Simulation summary

We ran SOGGA on CsPH2 (Imm2) (remark: without LO-TO splitting) and found that its ω_max(Γ) is 2262 cm-1.
When Ca5AsP7 (Cm) is calculated with PET-OMat-S (machine-learned potential), the volume is 23.0 Å3/atom.
When YAgSSe (R-3m) is calculated with N12, the calculated direct gap Eg,dir is 1.721 eV.
We ran PBEsol+SOC on V6PdSb (Pm-3) and found that its net magnetic moment μ is 0.19 μ_B/atom.
When the vanadium indium bismuth fluoride VInBiF6 (P3) is calculated with N12-SX, the calculated band gap Eg is 2.21 eV.
We ran rev-vdW-DF2 on intermetallic Mg2Pd3Sn (C2/m) and found that its DOS within ~0.4 eV of EF is 0.357 states/eV per atom.
When W2TaSi2C5 (P3m1) is calculated with HSE12, the DOS within ~0.2 eV of EF is 0.197 states/eV per atom.
We ran r²SCAN on the niobium ruthenium silicide NbRuSi (I4mm) and found that its ab-plane ρ × λ is 10.21 10⁻¹⁶ Ω m² and its product of resistivity and electron mean free path along the c direction is 14.53 10⁻¹⁶ Ω m².
When B4PAsSb2 (R3m) (-1% uniaxial strain parallel to [11-20]) is calculated with DSH, the calculated direct gap Eg,dir is 1.994 eV.
We ran GGA-PBEsol on SrSc2S2Se2 (Cccm) and found that its ⟨ε∞⟩ is 6.218 and its long-wavelength refractive index n∞ averaged over polarisation directions is 2.494.
When W2SeSO8 (Cm) is calculated with HISS, the volume is 13.1 Å3/atom.
We ran PET-OMat-S (machine-learned potential) on the copper gold aluminum oxide CuAuAl2O4 (P-6m2) (1/1 superlattice) and found that its bulk modulus K is 169 GPa.
We ran HSE on SrGeP (P4/nmm) (remark: doubtful: the cell is unstable against strain in DFT) and found that its single-crystal elastic constant C11 is 69.99 GPa, its single-crystal elastic constant C12 is 47.67 GPa, its single-crystal elastic constant C13 is 10.81 GPa, its single-crystal elastic constant C33 is 125.1 GPa and its single-crystal elastic constant C44 is -50.71 GPa.
We ran HSE03 on ordered K0.25Rb0.75ClF (Amm2) and found that its bulk modulus K is 19 GPa.
We ran GGA-PBEsol on ordered Sc0.25Al0.75N (Amm2) (ε_biax = +1% in the (010) plane) and found that its volume is 11.6 Å3/atom.
When the yttrium silver silicide YAg2Si2 (I4/mmm) is calculated with BEEF-vdW (remark: without LO-TO splitting), the ω_max(Γ) is 482 cm-1.